Computed values

Cl-adsorbed cubic TaN(100) (θ = 7.8 Cl/nm², initially adsorbate-free surface), reaction HCl(g) → Cl(surface) + 1/2 H2(g), 0.77 nm² supercell
functional: r2SCAN+rVV10
remark: not checked against measurements; r2SCAN+rVV10's magnetism here may be an artefact; the starting surface has a lower form
average reaction energy from zero to this coverage: -1.85 eV

amorphous oxide of In and Ga in the atomic ratio 1:1, In atom (neighbours O at 2.04, 2.07, 2.09 and 2.10 Å; nearest metal Ga at 3.17 Å; 2.56 Å from the defect) at an O vacancy (charge +1; the missing O was bonded to 3 In and 1 Ga; nearest metals In at 1.9 Å, In at 2.1 Å, Ga at 2.4 Å, In at 2.6 Å and In at 3.8 Å)
functional: HSE06 on r2SCAN geometries
remark: not checked against measurements; a learned potential made the glass; this method's Ga and In couplings were 30 to 70% too small in two measured radicals; the isotropic part lacks core polarization; this form is never the stable one in HSE06
isotropic hyperfine parameter a for In-115: 89.0 MHz
principal ¹¹⁵In hyperfine coupling constant of least magnitude: 83.0 MHz
intermediate-magnitude principal value of the ¹¹⁵In hyperfine tensor: 84.0 MHz
largest-magnitude eigenvalue of the In-115 hyperfine matrix: 100 MHz